Simulation summary

tetragonal CuNi2W (P4/mmm); r²SCAN; theoretical bandgap 0.0 eV
rhombohedral Al7As2Sb5 (R3m), mercury atom occupying an aluminum lattice site (site 3 of 7), 1/21 substitution; r²SCAN; theoretical largest eigenvalue gap in the neighborhood of the Fermi level 0.812 eV; theoretical HOMO-LUMO energy gap ΔEHL 0.000 eV
Co4FeGe, film with its surfaces parallel to the (100) planes, with a thickness of about 15 Å, orientation given in the ordered crystal's own axes; PBEsol; magnetization M 1.3 μB per atom
orthorhombic BiBa4TeO (Cmcm), neutral vacant tellurium site, 28 atoms per supercell, pure elements as reference; PET-MAD-S 1.6 (machine-learned potential); formation energy E_f 5.0 eV
rhombohedral AuPd3P8 (R-3), neutral vacant palladium site, 24 atoms per supercell, pure elements as reference; r2SCAN+D3(BJ); formation energy E_f 4.4 eV
PtSeTe (P3m1), neutral Te-on-Pt antisite (site 5 of 5), 45-atom cell; LDA; DOS near EF (about ±0.4 eV) 0.363 states/eV per atom
Sr3Ru4Sn4 (I-42m), neutral Sn vacancy, 33-atom cell; r²SCAN; mean outward NN displacement Δr around the defect -0.006 Å; maximum atomic displacement in the host lattice 0.294 Å
hexagonal HfNi6Ge4 (P-6m2), neutral vacant nickel site (11-fold site), 33 atoms per supercell, pure elements as reference; PET-OMat-S (machine-learned potential); formation energy E_f 1.0 eV